First-principles data

[r2SCAN] Fe₂CoNi (#44): mean density of states in a window of roughly ±0.2 eV centred on EF = 0.829 states/eV per atom, mean Fermi velocity ⟨vF⟩ = 2.874 10⁵ m/s, spin polarization near the Fermi level = -68.94 %, largest single-site spin moment (m_max) = 2.846 μ_B
[PBE] WP (11-20) surface (#187), 8.0 Å film: mean density of states in a window of roughly ±0.2 eV centred on EF = 0.758 states/eV per atom
[LDA] face-centered cubic In (311) surface, 9.7 Å film: mean density of states in a window of roughly ±0.2 eV centred on EF = 0.442 states/eV per atom
[PW91] HfTiSi2 (P21/m): mean density of states in a window of roughly ±0.2 eV centred on EF = 0.290 states/eV per atom
[PBE+D3(BJ)] WMo₃SeTe₇ (#6), freestanding sheet, 1 layer: mean density of states in a window of roughly ±0.2 eV centred on EF = 0.279 states/eV per atom
[PBE+D3] AgAl (P2/m): mean density of states in a window of roughly ±0.2 eV centred on EF = 0.329 states/eV per atom
[PBE] hcp Fe: mean density of states in a window of roughly ±0.2 eV centred on EF = 1.283 states/eV per atom, mean Fermi velocity ⟨vF⟩ = 3.573 10⁵ m/s
[PBE] ZnGePAs (#160): mean density of states in a window of roughly ±0.2 eV centred on EF = 0.232 states/eV per atom, mean Fermi velocity ⟨vF⟩ = 4.215 10⁵ m/s
[PBE] AgCu2Sn (Ama2), (100) surface, 4.4 Å film: mean density of states in a window of roughly ±0.2 eV centred on EF = 0.462 states/eV per atom
[WC] Al, (0001) film, about 12 Å thick, with Ni for the outermost Al: mean density of states in a window of roughly ±0.2 eV centred on EF = 0.606 states/eV per atom
[PBEsol] Ti₄CoAlN₂ (11-20) surface (#187), 4.4 Å film: mean density of states in a window of roughly ±0.2 eV centred on EF = 0.705 states/eV per atom, spin polarization near the Fermi level = -19.53 %, largest single-site spin moment (m_max) = 0.836 μ_B
[PBE] Si₃CGe₂ (11-20) surface (#156), 7.3 Å film: mean density of states in a window of roughly ±0.2 eV centred on EF = 0.224 states/eV per atom
[r2SCAN] epsilon-Cu₃Sn (100) surface (#59), 4.3 Å film: mean density of states in a window of roughly ±0.2 eV centred on EF = 0.495 states/eV per atom
[PBE] TiSi (010) surface (#65), 10.5 Å film: mean density of states in a window of roughly ±0.2 eV centred on EF = 0.750 states/eV per atom
[PBE+D3(BJ)] ZrTiS₂Se₂ (#6) (remark: doubtful): mean density of states in a window of roughly ±0.2 eV centred on EF = 0.133 states/eV per atom
[PBE] Hf2InC MAX phase (P63/mmc), (10-10) surface, 8.6 Å film: mean density of states in a window of roughly ±0.2 eV centred on EF = 0.564 states/eV per atom
[r2SCAN] CoNiGeSi3, (11-20) film, about 8 Å thick, with Pd for the outermost Co: mean density of states in a window of roughly ±0.2 eV centred on EF = 0.182 states/eV per atom
[PBE] TaGe₂, (0001) thin film, about 9 Å thick: mean density of states in a window of roughly ±0.2 eV centred on EF = 0.806 states/eV per atom
[PBEsol] HfZr4N5 (I4/m), (001) surface, 6.8 Å film (remark: doubtful): mean density of states in a window of roughly ±0.2 eV centred on EF = 0.315 states/eV per atom
[PBE] HfWC, (11-20) film, about 8 Å thick: mean density of states in a window of roughly ±0.2 eV centred on EF = 0.706 states/eV per atom
[PBEsol] 3R-CaSi₂ (11-20) surface (#166), 5.7 Å film: mean density of states in a window of roughly ±0.2 eV centred on EF = 0.421 states/eV per atom
[r2SCAN] AgCuSn, (001) thin film, about 13 Å thick, with Pd for the outermost Sn (remark: doubtful): mean density of states in a window of roughly ±0.2 eV centred on EF = 0.258 states/eV per atom
[PBE] NiCuAl (110) surface (#107), 12.3 Å film: mean density of states in a window of roughly ±0.2 eV centred on EF = 0.446 states/eV per atom
[revPBE] η2-AlCu (C2/m), (100) surface, 6.0 Å film: mean density of states in a window of roughly ±0.2 eV centred on EF = 0.433 states/eV per atom
[r2SCAN] Ni₂P (10-10) surface (#189), 15.1 Å film: mean density of states in a window of roughly ±0.2 eV centred on EF = 0.543 states/eV per atom
[PBEsol] 1T-LiTiS2 (P-3m1): mean density of states in a window of roughly ±0.2 eV centred on EF = 0.487 states/eV per atom, mean Fermi velocity ⟨vF⟩ = 3.898 10⁵ m/s
[PBE] alpha-Ti (10-10) surface, 10.2 Å film: mean density of states in a window of roughly ±0.2 eV centred on EF = 1.689 states/eV per atom
[LDA] hcp Ru (10-10) surface (#194), 9.3 Å film: mean density of states in a window of roughly ±0.2 eV centred on EF = 1.241 states/eV per atom
[LDA] Bi₃Se₄ (#166): mean density of states in a window of roughly ±0.2 eV centred on EF = 0.393 states/eV per atom
[vdW-DF2] B2 NiMn (Pm-3m): mean density of states in a window of roughly ±0.2 eV centred on EF = 0.750 states/eV per atom, spin polarization near the Fermi level = -69.81 %, largest single-site spin moment (m_max) = 3.526 μ_B
[PBE] CoNiAl₂ (#123): mean density of states in a window of roughly ±0.2 eV centred on EF = 0.462 states/eV per atom, mean Fermi velocity ⟨vF⟩ = 4.883 10⁵ m/s, spin polarization near the Fermi level = 19.28 %, largest single-site spin moment (m_max) = 0.520 μ_B
[PBE+rVV10L] β-MoGe₂ (001) surface (#139), 4.1 Å film: mean density of states in a window of roughly ±0.2 eV centred on EF = 1.330 states/eV per atom